tetragonal CdHg$_{2}$MgS$_{4}$ [I$\bar{4}$2m], conduction-band electrons
functional: r2SCAN + spin-orbit coupling
Seebeck coefficient at 900 K (doping 1e+18 per cm³): -401 μV/K
Seebeck coefficient at 900 K (doping 1e+19 per cm³): -214 μV/K
Seebeck coefficient at 900 K (doping 1e+20 per cm³): -78 μV/K

rhombohedral CaGeB$_{2}$O$_{6}$ [R$\bar{3}$], conduction-band electrons
functional: HSE06 + spin-orbit coupling
Seebeck coefficient at 900 K (doping 1e+18 per cm³): -696 μV/K
Seebeck coefficient at 900 K (doping 1e+19 per cm³): -498 μV/K
Seebeck coefficient at 900 K (doping 1e+20 per cm³): -302 μV/K
Seebeck coefficient at 900 K (doping 1e+21 per cm³): -117 μV/K

orthorhombic Pd$_{3}$Cs$_{2}$S$_{4}$ [Fmmm], conduction-band electrons
functional: r2SCAN + spin-orbit coupling
Seebeck coefficient at 900 K (doping 1e+18 per cm³): -779 μV/K
Seebeck coefficient at 900 K (doping 1e+19 per cm³): -585 μV/K
Seebeck coefficient at 900 K (doping 1e+20 per cm³): -387 μV/K
Seebeck coefficient at 900 K (doping 1e+21 per cm³): -189 μV/K

triclinic TaY$_{3}$O$_{7}$ [P$\bar{1}$], conduction-band electrons
functional: r2SCAN + spin-orbit coupling
Seebeck coefficient at 900 K (doping 1e+18 per cm³): -749 μV/K
Seebeck coefficient at 900 K (doping 1e+19 per cm³): -550 μV/K
Seebeck coefficient at 900 K (doping 1e+20 per cm³): -352 μV/K
Seebeck coefficient at 900 K (doping 1e+21 per cm³): -157 μV/K

tetragonal Zn$_{2}$HgMg$_{2}$Se$_{5}$ [I$\bar{4}$m2], hole-type charge carriers
functional: r2SCAN + spin-orbit coupling
Seebeck coefficient at 900 K (doping 1e+18 per cm³): 698 μV/K
Seebeck coefficient at 900 K (doping 1e+19 per cm³): 500 μV/K
Seebeck coefficient at 900 K (doping 1e+20 per cm³): 304 μV/K
Seebeck coefficient at 900 K (doping 1e+21 per cm³): 121 μV/K

anhydrite (anhydrous calcium sulfate), hole-type charge carriers
functional: HSE06 + spin-orbit coupling
Seebeck coefficient at 900 K (doping 1e+18 per cm³): 858 μV/K
Seebeck coefficient at 900 K (doping 1e+19 per cm³): 660 μV/K
Seebeck coefficient at 900 K (doping 1e+20 per cm³): 462 μV/K
Seebeck coefficient at 900 K (doping 1e+21 per cm³): 266 μV/K

monoclinic Rb$_{2}$GeSe$_{3}$ [C2/m], conduction-band electrons
functional: HSE06 + spin-orbit coupling
Seebeck coefficient at 900 K (doping 1e+18 per cm³): -649 μV/K
Seebeck coefficient at 900 K (doping 1e+19 per cm³): -451 μV/K
Seebeck coefficient at 900 K (doping 1e+20 per cm³): -257 μV/K
Seebeck coefficient at 900 K (doping 1e+21 per cm³): -84 μV/K

double perovskite barium yttrium niobate, conduction-band electrons
functional: HSE06 + spin-orbit coupling
Seebeck coefficient at 900 K (doping 1e+18 per cm³): -769 μV/K
Seebeck coefficient at 900 K (doping 1e+19 per cm³): -570 μV/K
Seebeck coefficient at 900 K (doping 1e+20 per cm³): -372 μV/K
Seebeck coefficient at 900 K (doping 1e+21 per cm³): -177 μV/K

orthorhombic CuYCaS$_{3}$ [Cmcm], hole-type charge carriers
functional: r2SCAN + spin-orbit coupling
Seebeck coefficient at 900 K (doping 1e+18 per cm³): 747 μV/K
Seebeck coefficient at 900 K (doping 1e+19 per cm³): 550 μV/K
Seebeck coefficient at 900 K (doping 1e+20 per cm³): 353 μV/K
Seebeck coefficient at 900 K (doping 1e+21 per cm³): 168 μV/K

Bi12GeO20 [I23], holes
functional: HSE06 + spin-orbit coupling
Seebeck coefficient at 900 K (doping 1e+18 per cm³): 766 μV/K
Seebeck coefficient at 900 K (doping 1e+19 per cm³): 568 μV/K
Seebeck coefficient at 900 K (doping 1e+20 per cm³): 370 μV/K
Seebeck coefficient at 900 K (doping 1e+21 per cm³): 182 μV/K

low-temperature WLa$_{2}$O$_{6}$, conduction-band electrons
functional: HSE06
remark: The electrons are so heavy that they may hop rather than move in bands, which the calculation assumes
Seebeck coefficient at 900 K (doping 1e+18 per cm³): -795 μV/K
Seebeck coefficient at 900 K (doping 1e+19 per cm³): -596 μV/K
Seebeck coefficient at 900 K (doping 1e+20 per cm³): -398 μV/K
Seebeck coefficient at 900 K (doping 1e+21 per cm³): -199 μV/K

monoclinic HfGe$_{2}$F$_{8}$ [C2/m], hole-type charge carriers
functional: r2SCAN + spin-orbit coupling
Seebeck coefficient at 900 K (doping 1e+18 per cm³): 814 μV/K
Seebeck coefficient at 900 K (doping 1e+19 per cm³): 615 μV/K
Seebeck coefficient at 900 K (doping 1e+20 per cm³): 416 μV/K
Seebeck coefficient at 900 K (doping 1e+21 per cm³): 216 μV/K